Formula, Symmetry, Method, Remark, Mixing energy relative to Y2Ni7 and La2Ni7 in the R-3m structure [meV/atom]
La-Y-Ni compound La3YNi14, R3m, r²SCAN+rVV10, doubtful: it includes the strain energy of another functional's geometry, 7.017